First-principles data

* β-Al0.25In0.5Ga1.25O3/β-Al0.5In0.5GaO3 on β-Al0.5In0.5GaO3(−201): a dielectric-dependent hybrid + SOC (remark: this method failed a lab check: barrier for holes) hole barrier from β-Al0.25In0.5Ga1.25O3 into β-Al0.5In0.5GaO3 -0.0346 eV
* β-(InxGa1−x)2O3 (x = 0.125)–β-(AlxGa1−x)2O3 (x = 0.125) heterointerface, strained to β-Ga2O3 (−201): a dielectric-dependent hybrid + SOC (remark: this method failed a lab check: barrier for holes) hole barrier from β-In0.25Ga1.75O3 into β-Al0.25Ga1.75O3 0.167 eV
* Ge–GaAs1−xSbx (x = 0.3125) heterointerface, strained to GaAs0.75Sb0.25 (110): HSE06 + SOC hole barrier from Ge into GaAs0.6875Sb0.3125 0.308 eV, calculated bandgap of Ge 0.312 eV, calculated bandgap of GaAs0.6875Sb0.3125 0.848 eV
* InxGa1−xN (x = 0.25)–InxAl1−xN (x = 0.0625) heterointerface, strained to GaN (0001): HSE06 + SOC (remark: this method failed a lab check: barrier for holes) hole barrier from In0.25Ga0.75N into In0.0625Al0.9375N 0.781 eV
* In0.3125Ga0.6875As0.8125Sb0.1875–Al0.5Ga0.5As0.375Sb0.625 heterointerface, strained to InP (001): HSE06 + SOC hole barrier from In0.3125Ga0.6875As0.8125Sb0.1875 into Al0.5Ga0.5As0.375Sb0.625 -0.110 eV, calculated bandgap of In0.3125Ga0.6875As0.8125Sb0.1875 0.513 eV
* AlxGa1−xN (x = 0.1875)–AlxGa1−xN (x = 0.75) heterointerface, strained to Al0.75Ga0.25N (10−10): HSE06 + SOC (remark: this method failed a lab check: barrier for holes) hole barrier from Al0.1875Ga0.8125N into Al0.75Ga0.25N 0.508 eV
* β-(AlxGa1−x)2O3 (x = 0.125)–β-AlGaO3 heterointerface, strained to β-Ga2O3 (−201): a dielectric-dependent hybrid + SOC (remark: this method failed a lab check: barrier for holes) hole barrier from β-Al0.25Ga1.75O3 into β-AlGaO3 0.147 eV
* β-(AlxGa1−x)2O3 (x = 0.25)–β-(AlxGa1−x)2O3 (x = 0.75) heterointerface, strained to β-Al0.5Ga1.5O3 (−201): a dielectric-dependent hybrid + SOC (remark: this method failed a lab check: barrier for holes) hole barrier from β-Al0.5Ga1.5O3 into β-Al1.5Ga0.5O3 0.351 eV
* β-Al0.5In0.25Ga1.25O3–β-(AlxGa1−x)2O3 (x = 0.75) heterointerface, strained to β-Al1.5In0.25Ga0.25O3 (010): a dielectric-dependent hybrid + SOC (remark: this method failed a lab check: barrier for holes) hole barrier from β-Al0.5In0.25Ga1.25O3 into β-Al1.5Ga0.5O3 0.291 eV
* In0.125Al0.3125Ga0.5625As–ZnSe1−xTex (x = 0.1875) heterointerface, strained to Ge (110): HSE06 + SOC hole barrier from In0.125Al0.3125Ga0.5625As into ZnSe0.8125Te0.1875 0.506 eV, calculated bandgap of In0.125Al0.3125Ga0.5625As 1.58 eV, calculated bandgap of ZnSe0.8125Te0.1875 2.02 eV
* In0.125Ga0.875N/GaN on Al0.5Ga0.5N(0001): HSE06 + SOC (remark: this method failed a lab check: barrier for holes) hole barrier from In0.125Ga0.875N into GaN 0.166 eV
* KTaxSb1−xO3 (x = 0.5)–BiLuO3 heterointerface, strained to LaScO3 (001): a dielectric-dependent hybrid + SOC hole barrier from KTa0.5Sb0.5O3 into BiLuO3 -1.34 eV, calculated bandgap of KTa0.5Sb0.5O3 4.50 eV, calculated bandgap of BiLuO3 3.56 eV